Q: What does DD-RSH-CAM give for a vanadium self-interstitial in brannerite-type zinc metavanadate (remark: further charges may be stable)?
A: The (+/2+) thermodynamic transition level above the valence band edge is 3.63 eV and the (+/2+) thermodynamic transition level below the conduction band edge is 1.24 eV.